1. surface-bound HF on (10-11)-oriented hexagonal MoSi2 with silicon termination: detailed balance with unit sticking on RPBE//rev-vdW-DF2 (remark: the same calculation in rev-vdW-DF2 missed its lab check on binding energies) log₁₀ of the desorption rate coefficient in s⁻¹ at 200 °C 13.3, log₁₀ of the desorption rate coefficient in s⁻¹ at 300 °C 13.3, log₁₀ of the desorption rate coefficient in s⁻¹ at 400 °C 13.3
2. AlH3 adspecies on the Al termination of Al3Ti(110): detailed balance with unit sticking on rev-vdW-DF2 (remark: this method missed its lab check on binding energies) log₁₀ of the desorption rate coefficient in s⁻¹ at 200 °C -3.3, log₁₀ of the desorption rate coefficient in s⁻¹ at 300 °C 0.1, log₁₀ of the desorption rate coefficient in s⁻¹ at 400 °C 2.5
3. SiH2I2 adsorbed on Si-terminated HfSi(210) (axes b < c < a): detailed balance with unit sticking on rev-vdW-DF2 (remark: this method missed its lab check on binding energies; some starts fell apart, so it may be short-lived) log₁₀ of the desorption rate coefficient in s⁻¹ at 200 °C -4.5, log₁₀ of the desorption rate coefficient in s⁻¹ at 300 °C -0.7, log₁₀ of the desorption rate coefficient in s⁻¹ at 400 °C 1.9
4. MoOBr(ads) on Mo(110): detailed balance with unit sticking on RPBE//rev-vdW-DF2 (remark: the same calculation in rev-vdW-DF2 missed its lab check on binding energies) log₁₀ of the desorption rate coefficient in s⁻¹ at 200 °C -29.5, log₁₀ of the desorption rate coefficient in s⁻¹ at 300 °C -21.1, log₁₀ of the desorption rate coefficient in s⁻¹ at 400 °C -15.2
5. CpH adsorbed on Sc/Si-terminated ScSi(010) (axes c < a < b): detailed balance with unit sticking on rev-vdW-DF2 (remark: this method missed its lab check on binding energies) log₁₀ of the desorption rate coefficient in s⁻¹ at 200 °C 1.7, log₁₀ of the desorption rate coefficient in s⁻¹ at 300 °C 4.3, log₁₀ of the desorption rate coefficient in s⁻¹ at 400 °C 6.1
6. SiBr3N(CH3)2 adspecies on the Si termination of TaSi2(10-12): detailed balance with unit sticking on r²SCAN+rVV10//rev-vdW-DF2 (remark: the same calculation in rev-vdW-DF2 missed its lab check on binding energies) log₁₀ of the desorption rate coefficient in s⁻¹ at 200 °C 10.4, log₁₀ of the desorption rate coefficient in s⁻¹ at 300 °C 11.8, log₁₀ of the desorption rate coefficient in s⁻¹ at 400 °C 12.7
7. CH3CH2CH2CH3 adspecies on the Al termination of RuAl(100): detailed balance with unit sticking on optB88-vdW//rev-vdW-DF2 (remark: the same calculation in rev-vdW-DF2 missed its lab check on binding energies) log₁₀ of the desorption rate coefficient in s⁻¹ at 200 °C 11.1, log₁₀ of the desorption rate coefficient in s⁻¹ at 300 °C 11.8, log₁₀ of the desorption rate coefficient in s⁻¹ at 400 °C 12.2
8. H2O on the silicon-terminated IrSi(011) surface, Miller index referred to axes b < a < c: detailed balance with unit sticking on optB88-vdW//rev-vdW-DF2 (remark: the same calculation in rev-vdW-DF2 missed its lab check on binding energies) log₁₀ of the desorption rate coefficient in s⁻¹ at 200 °C 9.0, log₁₀ of the desorption rate coefficient in s⁻¹ at 300 °C 10.1, log₁₀ of the desorption rate coefficient in s⁻¹ at 400 °C 10.8
9. Al/Co-terminated CoAl(110) with adsorbed AlHCl2: detailed balance with unit sticking on optB88-vdW//rev-vdW-DF2 (remark: the same calculation in rev-vdW-DF2 missed its lab check on binding energies) log₁₀ of the desorption rate coefficient in s⁻¹ at 200 °C -11.2, log₁₀ of the desorption rate coefficient in s⁻¹ at 300 °C -6.5, log₁₀ of the desorption rate coefficient in s⁻¹ at 400 °C -3.1
10. adsorbed SiHF3 on Si–Ti-terminated C54-TiSi2(131) (lattice constants ordered a < b < c): detailed balance with unit sticking on r²SCAN+rVV10//rev-vdW-DF2 (remark: the same calculation in rev-vdW-DF2 missed its lab check on binding energies; some starts fell apart, so it may be short-lived) log₁₀ of the desorption rate coefficient in s⁻¹ at 200 °C 2.5, log₁₀ of the desorption rate coefficient in s⁻¹ at 300 °C 4.9, log₁₀ of the desorption rate coefficient in s⁻¹ at 400 °C 6.5
11. HCN(ads) on Rh(111): detailed balance with unit sticking on rev-vdW-DF2 (remark: this method missed its lab check on binding energies) log₁₀ of the desorption rate coefficient in s⁻¹ at 200 °C 0.9, log₁₀ of the desorption rate coefficient in s⁻¹ at 300 °C 3.6, log₁₀ of the desorption rate coefficient in s⁻¹ at 400 °C 5.5
12. NO adsorbed on Si-terminated ZrSi2(021) (axes c < a < b): detailed balance with unit sticking on rev-vdW-DF2 (remark: this method missed its lab check on binding energies; the surface itself rearranges) log₁₀ of the desorption rate coefficient in s⁻¹ at 200 °C -13.3, log₁₀ of the desorption rate coefficient in s⁻¹ at 300 °C -8.0, log₁₀ of the desorption rate coefficient in s⁻¹ at 400 °C -4.3
13. Al/Ni-terminated NiAl(110) with adsorbed AlClI2: detailed balance with unit sticking on r²SCAN+rVV10//rev-vdW-DF2 (remark: the same calculation in rev-vdW-DF2 missed its lab check on binding energies; a pose with a barely broken bond is lower; some starts fell apart, so it may be short-lived) log₁₀ of the desorption rate coefficient in s⁻¹ at 200 °C -4.4, log₁₀ of the desorption rate coefficient in s⁻¹ at 300 °C -0.7, log₁₀ of the desorption rate coefficient in s⁻¹ at 400 °C 1.9
14. PF3 adspecies on the Si termination of Mo3Si(110): detailed balance with unit sticking on rev-vdW-DF2 (remark: this method missed its lab check on binding energies) log₁₀ of the desorption rate coefficient in s⁻¹ at 200 °C 2.2, log₁₀ of the desorption rate coefficient in s⁻¹ at 300 °C 4.6, log₁₀ of the desorption rate coefficient in s⁻¹ at 400 °C 6.3
15. Co/Si-terminated CoSi(100) with adsorbed SiH3CH3: detailed balance with unit sticking on r²SCAN+rVV10//rev-vdW-DF2 (remark: the same calculation in rev-vdW-DF2 missed its lab check on binding energies; the slab's lower magnetic state isn't used) log₁₀ of the desorption rate coefficient in s⁻¹ at 200 °C 1.2, log₁₀ of the desorption rate coefficient in s⁻¹ at 300 °C 3.8, log₁₀ of the desorption rate coefficient in s⁻¹ at 400 °C 5.6
16. CH3CH(CH3)CHC(CH3)CH3(ads) on Ru(10-15): detailed balance with unit sticking on rev-vdW-DF2 (remark: this method missed its lab check on binding energies) log₁₀ of the desorption rate coefficient in s⁻¹ at 200 °C -2.2, log₁₀ of the desorption rate coefficient in s⁻¹ at 300 °C 1.5, log₁₀ of the desorption rate coefficient in s⁻¹ at 400 °C 4.0
17. Al(N(CH3)2)2Cl adsorbed on Al-terminated γ-TiAl(110): detailed balance with unit sticking on r²SCAN+rVV10//rev-vdW-DF2 (remark: the same calculation in rev-vdW-DF2 missed its lab check on binding energies; the slab's lower magnetic state isn't used) log₁₀ of the desorption rate coefficient in s⁻¹ at 200 °C -11.7, log₁₀ of the desorption rate coefficient in s⁻¹ at 300 °C -6.2, log₁₀ of the desorption rate coefficient in s⁻¹ at 400 °C -2.4
18. Ti(N(CH3)2)3Cp adsorbed on Si-terminated TiSi(210) (axes b < c < a): detailed balance with unit sticking on optB88-vdW//rev-vdW-DF2 (remark: the same calculation in rev-vdW-DF2 missed its lab check on binding energies) log₁₀ of the desorption rate coefficient in s⁻¹ at 200 °C 5.8, log₁₀ of the desorption rate coefficient in s⁻¹ at 300 °C 8.1, log₁₀ of the desorption rate coefficient in s⁻¹ at 400 °C 9.8
19. Al(CH3)2Cl* on Al-terminated θ-CuAl2(001): detailed balance with unit sticking on RPBE//rev-vdW-DF2 (remark: the same calculation in rev-vdW-DF2 missed its lab check on binding energies) log₁₀ of the desorption rate coefficient in s⁻¹ at 200 °C 11.8, log₁₀ of the desorption rate coefficient in s⁻¹ at 300 °C 12.7, log₁₀ of the desorption rate coefficient in s⁻¹ at 400 °C 13.2
20. Al/Sc-terminated Al3Sc(111) with adsorbed AlHI2: detailed balance with unit sticking on r²SCAN+rVV10//rev-vdW-DF2 (remark: the same calculation in rev-vdW-DF2 missed its lab check on binding energies; some starts fell apart, so it may be short-lived) log₁₀ of the desorption rate coefficient in s⁻¹ at 200 °C -6.9, log₁₀ of the desorption rate coefficient in s⁻¹ at 300 °C -2.8, log₁₀ of the desorption rate coefficient in s⁻¹ at 400 °C 0.0
21. Al/Ir-terminated IrAl(110) with adsorbed AlH3: detailed balance with unit sticking on r²SCAN+rVV10//rev-vdW-DF2 (remark: the same calculation in rev-vdW-DF2 missed its lab check on binding energies; a bond is so stretched that an adsorbate may be little more than its pieces) log₁₀ of the desorption rate coefficient in s⁻¹ at 200 °C -29.0, log₁₀ of the desorption rate coefficient in s⁻¹ at 300 °C -21.2, log₁₀ of the desorption rate coefficient in s⁻¹ at 400 °C -15.7
22. MoOBr2 adspecies on the Si termination of Mo5Si3(110): detailed balance with unit sticking on RPBE//rev-vdW-DF2 (remark: the same calculation in rev-vdW-DF2 missed its lab check on binding energies) log₁₀ of the desorption rate coefficient in s⁻¹ at 200 °C -6.2, log₁₀ of the desorption rate coefficient in s⁻¹ at 300 °C -1.7, log₁₀ of the desorption rate coefficient in s⁻¹ at 400 °C 1.4
23. CH3 on Si-terminated tetragonal WSi2(112): detailed balance with unit sticking on rev-vdW-DF2 (remark: this method missed its lab check on binding energies) log₁₀ of the desorption rate coefficient in s⁻¹ at 200 °C -13.3, log₁₀ of the desorption rate coefficient in s⁻¹ at 300 °C -8.2, log₁₀ of the desorption rate coefficient in s⁻¹ at 400 °C -4.7
24. CF2O(ads) on Co(0001): detailed balance with unit sticking on rev-vdW-DF2 (remark: this method missed its lab check on binding energies) log₁₀ of the desorption rate coefficient in s⁻¹ at 200 °C 11.8, log₁₀ of the desorption rate coefficient in s⁻¹ at 300 °C 12.7, log₁₀ of the desorption rate coefficient in s⁻¹ at 400 °C 13.2